1. BaAg5 (space group F-43m, No. 216): r2SCAN absorption of a small sphere in water (400 to 700 nm) 32 μm²/μm³, absorption of a small sphere in water (700 to 1350 nm) 6.0 μm²/μm³
2. Zr2Ru5GeB2 (space group P4/mbm): r2SCAN reflectance (450 nm) 50 %, reflectance (550 nm) 49 %, reflectance (633 nm) 49 %, reflectance (650 nm) 49 %
3. Y3Sb2Se (space group Immm, No. 71): r2SCAN+rVV10 elastic constant (C44) 29.4 GPa, elastic constant (C55) 75.3 GPa, elastic constant (C66) 30.9 GPa
4. Ti2WO6 (space group C2/m, No. 12): r2SCAN+U Curie temperature 24 K, mean field temperature 44 K, Curie Weiss temperature 44 K, magnon bandwidth 26 meV, spin wave stiffness 20 meV Å², exchange stiffness 0.17 pJ/m
5. NaMgMoF6 (space group P-31c, No. 163): HSE06 calculated band gap 4.6 eV
6. C2H6TeI2 (space group C2/c, No. 15): HSE06 calculated band gap 2.2 eV
7. Bi3Sb (space group R3m, No. 160): r2SCAN+rVV10 volume 34 Å³ per atom
8. Sr3Al2Si3 (space group Cmcm, No. 63): r2SCAN unscreened plasma energy of free electrons 2.62 eV, least unscreened plasma energy over polarisations 1.86 eV, lowest plasmon 1.42 eV, width of clear window above plasmon 0.00 eV, sunlight absorbed by an opaque piece 56 %, daylight through a 10 nm film 32 %
9. Na2CdPuS4 (space group P2/m, No. 10): r2SCAN formation energy -1.4 eV per atom
10. BaCo4Sn12 (space group Im-3, No. 204): r2SCAN volume 24 Å³ per atom
11. Ti4Nb2Mo (space group P-1, No. 2): r2SCAN bulk modulus 141 GPa
12. C24H30Dy2O18P6 (space group P-1, No. 2): r2SCAN+rVV10 shear modulus 9.2 GPa, Young's modulus 23.7 GPa, Poisson ratio 0.29, density 2.28 g/cm³, hydrostatic bulk modulus 17.5 GPa, universal anisotropy index 2.5
13. Pt4CuAl3 (space group I4/mmm, No. 139): r2SCAN mean Bader charge (Pt) -1.68 e, mean Bader charge (Cu) 0.24 e, mean Bader charge (Al) 2.15 e
14. Na3TeCl7 (space group Cm, No. 8): r2SCAN+rVV10 formation energy -1.5 eV per atom
15. Cd(N2H5)2(SO4)2 (space group P-1, No. 2): r2SCAN+rVV10 shear modulus 17.3 GPa, Young's modulus 45.6 GPa, Poisson ratio 0.32, density 2.76 g/cm³, hydrostatic bulk modulus 40.1 GPa, universal anisotropy index 1.9
16. LaCuGaAl2 (space group Imm2, No. 44): r2SCAN mean Bader charge (La) 1.39 e, mean Bader charge (Cu) -1.51 e, mean Bader charge (Ga) -0.69 e, mean Bader charge (Al) 0.41 e
17. SrCaAuSn (space group F-43m): r2SCAN wavelength (dip in reflectance) 570 nm, reflectance (dip in reflectance) 48 %
18. LaRh2GaSi (space group P4/nmm): r2SCAN bulk modulus 140 GPa
19. MnCrVSe4 (space group Cm): r2SCAN field gradient Vzz (Mn) -0.57 ×10²¹ V/m², field gradient's asymmetry (Mn) 0.49, quadrupole coupling size (Mn) 4.54 MHz, highest NQR line (Mn) 1.31 MHz, field gradient Vzz (Cr) -1.19 ×10²¹ V/m², field gradient's asymmetry (Cr) 0.03
20. AgBi2InS5 (space group Cmc21): r2SCAN field gradient Vzz (Ag) 2.47 ×10²¹ V/m², field gradient's asymmetry (Ag) 0.86, field gradient Vzz (In) 4.50 ×10²¹ V/m², field gradient's asymmetry (In) 0.21, quadrupole coupling size (In) 84.0 MHz, highest NQR line (In) 13.9 MHz
21. YNi4Sn6 (space group I-42m): r2SCAN permittivity at 633 nm (ε1) 3.1, permittivity at 633 nm (ε2) 24
22. LaCo5P2 (space group Immm, No. 71): r2SCAN absorption of a small sphere in water (400 to 700 nm) 18 μm²/μm³, absorption of a small sphere in water (700 to 1350 nm) 4.4 μm²/μm³
23. ScPaTe4 (space group C2/m): r2SCAN+rVV10 hole mass (at 17° from a) 0.38 m_e, hole mass (along b) 0.69 m_e, hole mass (at 17° from the normal to the ab plane) 5.3 m_e
24. FePt2 (space group Immm, No. 71): r2SCAN resistivity times mean free path along worst axis 13.5 ×10⁻¹⁶ Ω m², spin polarisation of current 31 %